First-principles data

Task: estimate the GGA-PBEsol result for a sheet of MgCdCl4 (on the lattice of MgZnCl4).
Answer: electron affinity 3.62 eV

Task: estimate the GGA-PBE result for a sheet of Ga2TeSe (+2% uniaxial strain along a shortest lattice vector, other dimensions held) (remark: doubtful).
Answer: electron affinity 4.50 eV

Task: estimate the rSCAN result for an isolated sheet of SnPtSe₄.
Answer: electron affinity 4.74 eV

Task: estimate the rSCAN result for an isolated sheet of W₂S₃Se (strained +2% along both in-plane axes) (remark: doubtful).
Answer: electron affinity 4.51 eV

Task: estimate the GGA-PBE result for an isolated sheet of Bi₄SeTe₅ (uniaxial strain εxx = -1%, x ∥ shortest lattice vector) (remark: doubtful).
Answer: electron affinity 4.65 eV

Q: What does HSEsol give for an isolated sheet of MoSSe (remark: doubtful)?
A: The electron affinity is 3.78 eV.

Task: estimate the rSCAN result for an isolated sheet of MnBi₂Te₄ (strained +6% along both in-plane axes).
Answer: electron affinity 4.71 eV

Task: estimate the LDA result for an isolated sheet of SnGeS₂.
Answer: electron affinity 4.14 eV

Q: What does HSE06@PBE give for an isolated sheet of platinum diselenide (PtSe₂)?
A: The electron affinity is 4.25 eV.

Q: What does GGA-PBEsol give for an isolated sheet of thallium(I) oxide (Tl₂O) (strained -3% along both in-plane axes)?
A: The electron affinity is 4.37 eV.

Task: estimate the HSEsol result for a sheet of HfO2.
Answer: electron affinity 2.64 eV

Q: What does GGA-PBE give for an isolated sheet of SnSSe?
A: The electron affinity is 5.34 eV.

Q: What does rev-vdW-DF2 give for an isolated sheet of WSeTe (remark: doubtful)?
A: The electron affinity is 3.99 eV.

Task: estimate the GGA-PBEsol result for an isolated sheet of InGaS₂ (cell parameters taken from InGaSe₂) (remark: doubtful).
Answer: electron affinity 4.88 eV

Task: estimate the PBE0@PBE result for an isolated sheet of arsenic telluride (As₂Te₃) (strained +0.8% along both in-plane axes).
Answer: electron affinity 3.80 eV

Task: estimate the r²SCAN result for a sheet of Zr2S3Se (on the lattice of Sn2S3Se) (remark: doubtful).
Answer: electron affinity 5.27 eV

Task: estimate the LAK result for an isolated sheet of Sn₂SSe.
Answer: electron affinity 3.04 eV

Q: What does GGA-PBE give for an isolated sheet of InGaSe₂ (strained +0.75% along both in-plane axes) (remark: doubtful)?
A: The electron affinity is 4.68 eV.

Task: estimate the GGA-PBE result for a sheet of TiS2.
Answer: electron affinity 5.72 eV

Q: What does revTPSS give for a sheet of InS (+1.6% biaxial strain in its plane)?
A: The electron affinity is 4.56 eV.

Q: What does PBE+D3 give for an isolated sheet of AlBSb₂?
A: The electron affinity is 4.22 eV.

Q: What does LAK give for an isolated sheet of PbPS₃ (strained +1% along both in-plane axes)?
A: The electron affinity is 4.00 eV.

Task: estimate the GGA-PBEsol result for a sheet of WTe2 (+1% biaxial strain in its plane).
Answer: electron affinity 3.69 eV

Q: What does HSE give for an isolated sheet of TiSnS₄?
A: The electron affinity is 6.12 eV.

Q: What does PBE0@PBE give for an isolated sheet of HfZrS₄ (strained -3% along both in-plane axes)?
A: The electron affinity is 4.61 eV.

Task: estimate the vdW-DF2 result for an isolated sheet of molybdenum diselenide (MoSe₂).
Answer: electron affinity 4.54 eV

Task: estimate the GGA-PBE result for an isolated sheet of GeSb₂SeTe₃ (strained +1% along both in-plane axes) (remark: doubtful).
Answer: electron affinity 4.35 eV

Task: estimate the PBE+rVV10L result for an isolated sheet of GeSb₂Se₂Te₂ (remark: doubtful).
Answer: electron affinity 4.98 eV

Task: estimate the PW91 result for an isolated sheet of indium monoselenide (InSe) (strained +1.5% along both in-plane axes).
Answer: electron affinity 4.50 eV

Task: estimate the WC result for an isolated sheet of SnPtS₄.
Answer: electron affinity 4.89 eV

Q: What does HSE06@PBE give for an isolated sheet of PbSn₃O₄ (uniaxial strain εxx = -1.2%, x ∥ shortest lattice vector) (remark: doubtful)?
A: The electron affinity is 1.93 eV.

Task: estimate the LDA result for an isolated sheet of GeBiInTe₄ (strained -0.5% along both in-plane axes) (remark: doubtful).
Answer: electron affinity 4.77 eV